calcium iridium bromide CaIrBr$_{6}$ (space group C2/m, monoclinic) by r2SCAN+rVV10 -> net magnetization 0.044 T
intermetallic VCr$_{14}$Fe (space group Cmmm, orthorhombic) by r2SCAN meta-GGA -> net magnetization 0.059 T, spin polarization at the Fermi level 53 %
rubidium calcium uranium iodide RbCaUI$_{6}$ (space group P$\bar{3}$1c, trigonal) by r2SCAN+U -> net magnetization 0.077 T
bismuth cobalt oxide BiCo$_{2}$O$_{6}$ (space group P$\bar{3}$1m, trigonal) by r2SCAN+U -> net magnetization 0.13 T, spin polarization at the Fermi level -100 %
MnNb(PO4)2 (space group P21/m) by r2SCAN+U -> net magnetization 0.31 T
intermetallic MnNi$_{4}$Pt$_{4}$ (space group I4/mmm, tetragonal) by r2SCAN meta-GGA -> net magnetization 0.81 T, spin polarization at the Fermi level -47 %
intermetallic TaCo$_{2}$Pd (space group P4/mmm, tetragonal) by r2SCAN meta-GGA -> net magnetization 0.20 T, spin polarization at the Fermi level -83 %
Cu2 Ir1 O6 Zn1 (space group R3, rhombohedral) by r2SCAN meta-GGA -> net magnetization 0.12 T, spin polarization at the Fermi level -97 %
Ag$_{2}$CuBrCl$_{3}$ (space group R$\bar{3}$m, rhombohedral) by r2SCAN+U -> net magnetization 0.073 T, spin polarization at the Fermi level -76 %
CsLiRuF6 (space group P312) by r2SCAN meta-GGA -> net magnetization 0.15 T
Cs2 Li2 S4 U1 (space group C2/m, monoclinic) by r2SCAN+rVV10 -> net magnetization 0.10 T
intermetallic NbCrPt$_{6}$ (space group P4/mmm, tetragonal) by r2SCAN meta-GGA -> net magnetization 0.35 T, spin polarization at the Fermi level 44 %
C17H14CoN2O4 (space group P-1) by r2SCAN+rVV10 -> net magnetization 0.10 T
intermetallic CoNi (space group I4$_{1}$/amd, tetragonal) by r2SCAN meta-GGA -> net magnetization 1.40 T, spin polarization at the Fermi level -65 % [measured: Co0.5Ni0.5 (alloy, fcc, Fm-3m): saturation moment per atom = 1.173 μB (298 K)]
silver copper manganese chloride AgCuMnCl$_{6}$ (space group C2/c, monoclinic) by r2SCAN+U -> net magnetization 0.29 T, spin polarization at the Fermi level 100 %
(CH$_{3}$NH$_{3}$)$_{2}$NaRuBr$_{6}$ (space group C2/m, monoclinic) by r2SCAN+rVV10 -> net magnetization 0.035 T